Calculated properties

Task: estimate the DFT-LDA result for a neutral Ti vacancy in TiMoAlC (space group P-6m2) (32-atom cell).
Answer: average DOS within approximately ±0.4 eV of the Fermi level 0.513 states/eV per atom

Q: What does GGA-PBE give for a neutral W vacancy defect (v_W) in WAlBi (space group I4mm) (27 atoms per supercell)?
A: The average outward relaxation of the first-neighbor shell around the defect is 0.014 Å and the largest displacement magnitude among host-lattice atoms is 0.138 Å.

Q: What does PBE+D3(BJ) give for substitutional Bi on the Mo site (Bi_Mo) (site 2 of 2) in NbMo3Se8 (space group Imm2) (substitution level 1/6)?
A: The cell length a is 3.411 Å, the b-axis lattice constant is 25.24 Å, the c lattice constant is 5.865 Å, the average bond length at the dopant site (6 nearest neighbors) is 2.778 Å and the relative change in volume per atom is 5.746 %.

Task: estimate the RPBE result for B1 cerium monotelluride (001) (t_film = 6.2 Å) (remark: doubtful: it includes the strain energy of another functional's geometry).
Answer: surface energy σ 0.2 J/m2

Task: estimate the GGA-PBEsol result for ZrTiSi2 (space group P21/m).
Answer: cell length a 5.138 Å, b-axis lattice constant 3.695 Å, c lattice constant 6.734 Å, ρ 5.074 g/cm³, mean distance to the closest neighbouring atom 2.529 Å and cell angle beta (conventional cell) 91.25 deg

Q: What does GGA-PBE give for Hf2SnSiO8 (space group I-4m2)?
A: The cell length a is 6.769 Å and the c lattice constant is 6.423 Å.

Task: estimate the GGA-PBEsol result for PtSn4 (001) (space group Ccce) (t_film = 9.6 Å).
Answer: mean distance to the closest neighbouring atom 2.685 Å, geometric slab thickness excluding atomic radii 8.595 Å and separation of the closest pair of atoms 2.645 Å

Task: estimate the PET-OMat-S (machine-learned potential) result for GaAlNAs (11-20) (space group P3m1) (t_film = 3.6 Å).
Answer: surface energy σ 0.0 J/m2

Task: estimate the GGA-PBEsol result for Mg3La (110) (space group Fm-3m) (t_film = 5.3 Å).
Answer: surface energy σ 0.8 J/m2

Task: estimate the GGA-PBE result for the (110) surface of B2 HfCo (space group Pm-3m) (8.9 Å film).
Answer: magnetization M 0.0 μB/atom

Task: estimate the PBE+D3(BJ) result for Hf3S4Se2 (space group C2/m).
Answer: mean atomic volume 23 Å^3/atom

Q: What does SevenNet-l3i5 (machine-learned potential) give for a neutral As vacancy defect (v_As) in Ga3Al2As2Sb3 (space group Cm) (30-atom supercell, referenced to the pure elements)?
A: The E_form is 2.5 eV.

Q: What does GGA-PBE give for MgZnO2 (11-20) (space group P3m1) (t_film = 9.8 Å)?
A: The electron affinity χ is 3.2 eV.

Q: What does PET-OMat-S (machine-learned potential) give for Sc4AlN5 (space group C2/m)?
A: The mean atomic volume is 11 Å^3/atom.

Task: estimate the MACE-MPA-0 (machine-learned potential) result for NiAgCu2 (010) (space group P21/m) (t_film = 7.9 Å).
Answer: surface energy σ 1.2 J/m2

Task: estimate the GGA-PBE result for Ga3NAs2 (space group Imm2).
Answer: cell length a 3.786 Å, b-axis lattice constant 11.41 Å, c lattice constant 5.298 Å, ρ 5.411 g/cm³, mean distance to the closest neighbouring atom 2.162 Å and separation of the closest pair of atoms 1.981 Å